## rhombohedral Fe₃Ni₂ (No. 166)
PBEsol+DMFT results
long-time d-shell moment in the paramagnet (maximum over sites): 1.788 μB
largest instantaneous d-shell moment m_inst: 2.383 μB
quasiparticle mass enhancement: 3.694

## trigonal In₃Ag₂Co₂Sb₃ (No. 156), at 8 GPa
PBEsol+DMFT results
long-time d-shell moment in the paramagnet (maximum over sites): 0.138 μB
largest instantaneous d-shell moment m_inst: 1.329 μB
quasiparticle mass enhancement: 1.188

## triclinic Hf₂NbVN₄ (No. 2), P-1 order with 80% unlike pairs
PBEsol+DMFT results
long-time d-shell moment in the paramagnet (maximum over sites): 0.291 μB
largest instantaneous d-shell moment m_inst: 1.776 μB
quasiparticle mass enhancement: 1.366

## orthorhombic Fe₅Sn₂Si (No. 65), +3% uniaxial strain along [010]
PBEsol+DMFT results
remark: not the ground state
long-time d-shell moment in the paramagnet (maximum over sites): 2.277 μB
largest instantaneous d-shell moment m_inst: 2.561 μB

## Mn4HgS4Te (Cm)
PBEsol+DMFT results
long-time d-shell moment in the paramagnet (maximum over sites): 4.800 μB
largest instantaneous d-shell moment m_inst: 4.821 μB

## hexagonal Pd₃Co (No. 194), +0.75% biaxial strain in the (0001) plane
PBEsol+DMFT results
long-time d-shell moment in the paramagnet (maximum over sites): 1.884 μB
largest instantaneous d-shell moment m_inst: 2.023 μB

## V3Fe4Ga (Pmmm)
PBEsol+DMFT results
long-time d-shell moment in the paramagnet (maximum over sites): 0.812 μB
largest instantaneous d-shell moment m_inst: 1.845 μB
quasiparticle mass enhancement: 1.718

## trigonal Sn₂V₂STe₇ (No. 156)
PBEsol+DMFT results
long-time d-shell moment in the paramagnet (maximum over sites): 0.829 μB
largest instantaneous d-shell moment m_inst: 2.015 μB
quasiparticle mass enhancement: 1.459

## monoclinic VTi₅C₆ (No. 12), +1.5% biaxial strain in the (100) plane, other dimensions held
PBEsol+DMFT results
long-time d-shell moment in the paramagnet (maximum over sites): 0.113 μB
largest instantaneous d-shell moment m_inst: 1.706 μB
quasiparticle mass enhancement: 1.093

## orthorhombic ordered W₀.₅Mo₀.₅Te₂ (No. 38)
PBEsol+DMFT results
long-time d-shell moment in the paramagnet (maximum over sites): 0.000 μB
largest instantaneous d-shell moment m_inst: 1.782 μB

## tetragonal TbMnSb₂ (No. 129), +2.4% biaxial strain in the (001) plane
PBEsol+DMFT results
long-time d-shell moment in the paramagnet (maximum over sites): 3.418 μB
largest instantaneous d-shell moment m_inst: 3.579 μB

## tetragonal MoPd₂Ag (No. 123), at 16 GPa
PBEsol+DMFT results
long-time d-shell moment in the paramagnet (maximum over sites): 2.129 μB
largest instantaneous d-shell moment m_inst: 2.705 μB